Q: What does HSE06 give for In on Si's site next to Se on Si's site in diamond cubic Si (space group Fd-3m)?
A: The binding energy (positive if they attract) (Fermi level at the valence band's top) is 1.45 eV, the binding energy (positive if they attract) (Fermi level at mid-gap) is 1.56 eV, the binding energy (positive if they attract) (Fermi level at the conduction band's bottom) is 0.95 eV and the binding energy (positive if they attract) (between neutral defects) is 1.96 eV.

Task: estimate the r2SCAN with HSE06 band edges result for a N monovacancy (V_N) in YCN₂F (space group P2₁/m) (site 2e at 0.56 0.25 0.78) (remark: further charges may be stable).
Answer: zero phonon line (hole capture at charge 0) 3.75 eV, relaxation energy (hole capture at charge 0) 0.89 eV, mean phonon energy (hole capture at charge 0) 119 meV, classical barrier to nonradiative capture (hole capture at charge 0) 2.30 eV, emission peak if radiative (hole capture at charge 0) 2.86 eV and emission width at 300 K (hole capture at charge 0) 0.77 eV

Task: estimate the HSE06 result for the vacancy–Sc complex (V_O–Sc_Zr) in m-zirconia.
Answer: binding energy (positive if they attract) (Fermi level at mid-gap) 0.78 eV, binding energy (positive if they attract) (Fermi level at the conduction band's bottom) -0.24 eV and binding energy (positive if they attract) (between neutral defects) 3.88 eV

Q: What does r2SCAN with HSE06 band edges give for N at the O position (N_O) in KCa₄B₃O₉ (space group Ama2) (site 8c at 0.03 0.4 0.29)?
A: The transition level above valence band (+1/0) is 0.55 eV, the transition level below conduction band (+1/0) is 5.93 eV, the transition level above valence band (0/-1) is 2.53 eV and the transition level below conduction band (0/-1) is 3.96 eV.

Task: estimate the r2SCAN result for a (001) slab of D023 titanium trialuminide (space group I4/mmm) (top layer 2 Al, then Al).
Answer: work function 4.18 eV

Q: What does r2SCAN give for the (100) surface of Ca3Ga4Ge2 (space group C2/m) (ending in Ca over Ga)?
A: The work function is 2.98 eV.

Task: estimate the r2SCAN with HSE06 band edges result for Se on B's site in YBO2Se (space group Cmc21).
Answer: unpaired electrons (charge +1) 0.00, unpaired electrons (charge 0) 1, unpaired electrons (charge -1) 0.00 and unpaired electrons (charge -3) 0.00

Q: What does r2SCAN give for the (100) surface of Sc2Rh4InAl (space group P4/mmm) (ending in ScRh2Al over ScRh2In)?
A: The work function is 4.29 eV.

Task: estimate the r2SCAN result for Mo in dilute solid solution in fcc copper (remark: it replaces Cu).
Answer: heat of solution from its element 2.08 eV, heat of solution at saturation 2.08 eV, change of volume 6.5 Å³ per solute atom, solute moment 1.2 μB and strongest binding with a neighbouring vacancy 0.02 eV

Task: estimate the r2SCAN result for a (110) slab of IrNi₇ (space group Fm3̄m) (top layer NiIr (out of Ni₃Ir), then 4 Ni).
Answer: work function 4.72 eV

Q: What does r2SCAN give for electron self-trapping in orthorhombic perovskite strontium stannate (space group Pnma) (remark: no self-trapped carrier was found)?
A: The trapping energy is 0.00 eV.

Q: What does r2SCAN give for a (102) slab of Zr₃HfO₈ (space group P1̄) (top layer 4 O, then 2 O)?
A: The calculated gap at face is 4.03 eV.

Task: estimate the r2SCAN+rVV10 with HSE06 band edges result for F on Se's site in YBiSe3 (space group P21/m) (site 2e at 0.98 0.25 0.66, in the growth that favours it most) (remark: further charges may be stable).
Answer: formation energy with Fermi level in mid gap 0.95 eV

Q: What does r2SCAN give for a (111) slab of double perovskite RuNiLa₂O₆ (top layer 4 O, then O)?
A: The calculated gap at face is 0.22 eV.

Task: estimate the r2SCAN result for the (100) surface of Ta8Fe (space group I4/mmm) (ending in 3 Ta over Ta2Fe).
Answer: moment within spheres of topmost atoms (Fe) 1.99 μB

Q: What does r2SCAN+rVV10 give for SnY₂At₂ (space group R3̄m)?
A: The layer electron affinity is 3.91 eV, the layer thickness between outermost nuclei is 7.42 Å, the layer strain when freed is 0.0 %, the layer spacing in the crystal is 10.86 Å and the shortest contact between layers is 4.28 Å.

Q: What does r2SCAN with HSE06 band edges give for Li at the Zn position (Li_Zn) in Be₂ZnSe₃ (space group Cc)?
A: The transition level above valence band (0/-1) is 0.10 eV and the transition level below conduction band (0/-1) is 3.43 eV.

Q: What does HSE06 give for a randomly mixed alloy of HfS₁.₈₇₂O₀.₁₂₈ (space group P3̄m1)?
A: The gaps to the conduction edge at other points (M) is 2.13 eV and the gaps to the conduction edge at other points (near k = (0, 0.29, 0.26)) is 2.39 eV.

Task: estimate the r2SCAN+rVV10 with HSE06 band edges result for H at an interstitial site (Hᵢ) in Y₂SrS₄ (space group Cmcm) (in the growth that favours it most) (remark: further charges may be stable).
Answer: formation energy with Fermi level in mid gap 0.54 eV

Task: estimate the HSE06 result for the Sc self-interstitial (Scᵢ) in wolframite-type scandium tantalate.
Answer: emission width at 300 K (hole capture at charge +2) 0.56 eV

Task: estimate the r2SCAN with HSE06 band edges result for Cr at the Mo position (Cr_Mo) in MoErO₄Cl (space group C2/m) (remark: further charges may be stable).
Answer: unpaired electrons (charge 0) 0.00, unpaired electrons (charge -1) 1 and unpaired electrons (charge -2) 2

Q: What does r2SCAN give for a (110) slab of ZrErSb (space group I4/mmm) (top layer half a layer of Zr, then ErSb)?
A: The outer atoms move out from slab middle (Zr) is -0.22 Å.

Task: estimate the HSE06 result for a (102) slab of CaBaO₂ (space group Pnma) (top layer Ba, then O, Ba and O, from the bulk band edges).
Answer: electron affinity -0.18 eV

Q: What does r2SCAN give for the (01-11) surface of Ba3HfSn2O9 (space group P-3m1) (ending in Ba3O3 over HfSn2O6, from the bulk band edges)?
A: The ionization potential is 4.04 eV.

Task: estimate the r2SCAN+rVV10 with HSE06 band edges result for Mg on Ho's site in CsHoCdTe3 (space group Cmcm) (in the growth that favours it most) (remark: further charges may be stable).
Answer: formation energy with Fermi level at valence band top (charge +1) 0.91 eV, formation energy with Fermi level at valence band top (charge 0) 0.67 eV and formation energy with Fermi level at valence band top (charge -1) 1.05 eV

Task: estimate the HSE06 result for a (100) slab of luzonite AlGa₃As₄ (top layer half a layer of Ga, then 2 As, from the bulk band edges).
Answer: electron affinity 3.45 eV

Q: What does PBE0 give for the P–Mg complex (P_Si–Mg_Si) in quartz (silica) (space group P3₂21) (remark: the host may rearrange around Mg_Si–P_Si(+1); the host may rearrange around Mg_Si(0))?
A: The binding energy (positive if they attract) (Mg_Si(0) + P_Si(+1) → Mg_Si–P_Si(+1)) is 1.06 eV.

Q: What does r2SCAN give for a (100) slab of L21 GaVRu₂ (top layer 2 Ru, then VGa and, on the other side, top layer VGa, then 2 Ru)?
A: The mean surface energy is 3.14 J/m² and the mean tensile surface stress averaged over directions is 2.7 N/m.

Task: estimate the HSE06 result for the Si–Mg complex (Si_Hf–Mg_Hf) in baddeleyite-type hafnium oxide (remark: some electrons of Mg_Hf–Si_Hf(-4) may be the host's own; Mg_Hf–Si_Hf(-4) may not be converged; shallow levels aren't counted).
Answer: lowest stable charge -4 e

Task: estimate the DD-RSH-CAM result for N at the O position (N_O) in double perovskite TaScSr₂O₆ (space group P2₁/c) (site 4e at 0.32 0.23 0.03) (remark: further charges may be stable).
Answer: transition level above valence band (+3/+2) 1.78 eV, transition level below conduction band (+3/+2) 4.65 eV, transition level above valence band (+2/0) 2.61 eV, transition level below conduction band (+2/0) 3.82 eV, transition level above valence band (0/-1) 2.90 eV and transition level below conduction band (0/-1) 3.53 eV

Task: estimate the r2SCAN+rVV10 result for PtSnTe4 (space group P2/m).
Answer: calculated layer band gap 0.19 eV, calculated layer least direct gap 0.66 eV and calculated layer band gap with spin-orbit coupling 0.22 eV

Q: What does r2SCAN give for a (111) slab of silver selenate (space group Fddd) (top layer Ag, then O, from the bulk band edges)?
A: The electron affinity is 5.08 eV.